{"compound": "HfTi2Pt4Sb4", "space_group": "Ama2", "method": "DFT-PBEsol", "remark": "doubtful: it relaxed to a cell whose proportions differ from the given one's by over 8%", "hole conductivity effective mass (directional harmonic mean) [m_0]": 0.488, "E − E(I4̄2m ordering) [meV/atom]": -2.877}
{"compound": "Cs4RbCuSb2", "space_group": "R-3m", "system": "+2% uniaxial strain along [1-100], other dimensions held", "method": "hybrid DFT (HSE06)", "remark": "doubtful", "hole conductivity effective mass (directional harmonic mean) [m_0]": 0.960}
{"compound": "tetragonal SrCaTi₂N₄ (strontium calcium titanium nitride)", "space_group": "P4mm", "method": "DFT-PBEsol", "hole conductivity effective mass (directional harmonic mean) [m_0]": 0.345, "G_H [GPa]": 36.86, "E_Hill [GPa]": 101.5, "elastic constant C11 [GPa]": 182.1, "elastic constant C12 [GPa]": 175.9}
{"compound": "triclinic HgGa₂S₂Se₂", "space_group": "P1", "method": "rSCAN", "hole conductivity effective mass (directional harmonic mean) [m_0]": 0.397}
{"compound": "trigonal SnPt₂S₃Se₃", "space_group": "P3m1", "method": "rVV10", "remark": "doubtful: the gap is so narrow that the bands may be inverted", "hole conductivity effective mass (directional harmonic mean) [m_0]": 0.689}
{"compound": "Sr2Cu2MgO2Se2", "space_group": "I4/mmm", "system": "at 16 GPa", "method": "DFT-PBEsol", "hole conductivity effective mass (directional harmonic mean) [m_0]": 0.469}
{"compound": "orthorhombic Ge₂N₂O", "space_group": "Imm2", "method": "DFT-PBEsol", "hole conductivity effective mass (directional harmonic mean) [m_0]": 1.355}
{"compound": "cubic AgBC₄N₄ (silver tetracyanoborate)", "space_group": "P4̄3m", "system": "+1.6% [001] uniaxial strain", "method": "DFT-PBEsol", "remark": "doubtful", "hole conductivity effective mass (directional harmonic mean) [m_0]": 3.851}
{"compound": "C4H12Si", "space_group": "Pnma", "system": "at 2 GPa", "method": "r²SCAN+D4", "hole conductivity effective mass (directional harmonic mean) [m_0]": 1.654}
{"compound": "triclinic Rb₂Sb₂SSe₃", "space_group": "P1", "method": "DFT-PBEsol", "hole conductivity effective mass (directional harmonic mean) [m_0]": 2.218, "G_H [GPa]": 6.33, "E_Hill [GPa]": 16.50, "VRH Poisson's ratio": 0.303, "isotropic aggregate V_P [km/s]": 2.341}
{"compound": "Mg3Al2SiO8", "space_group": "Cm", "system": "-0.5% biaxial strain in the (010) plane", "method": "DFT-PBEsol", "remark": "doubtful", "hole conductivity effective mass (directional harmonic mean) [m_0]": 3.699}
{"compound": "orthorhombic BeCl₂ (beryllium dichloride)", "space_group": "Ibam", "system": "keeping the BeBr₂ lattice", "method": "r²SCAN+D3(BJ)", "hole conductivity effective mass (directional harmonic mean) [m_0]": 3.451}
{"compound": "hexagonal YSeF (yttrium selenide fluoride)", "space_group": "P6₃/mmc", "system": "keeping the YSF lattice", "method": "DFT (r2SCAN)", "hole conductivity effective mass (directional harmonic mean) [m_0]": 0.465}
{"compound": "monoclinic C₁₀H₂I₂O₂S₂", "space_group": "P2₁/c", "system": "P = 4.5 GPa", "method": "MS-PBEl", "hole conductivity effective mass (directional harmonic mean) [m_0]": 1.460}
{"compound": "r-boron nitride", "method": "vdW-DF-C09", "hole conductivity effective mass (directional harmonic mean) [m_0]": 0.907}
{"compound": "triclinic C₇H₃ClN₂O₂", "space_group": "P1̄", "method": "HSE06+D3", "remark": "doubtful", "hole conductivity effective mass (directional harmonic mean) [m_0]": 3.224}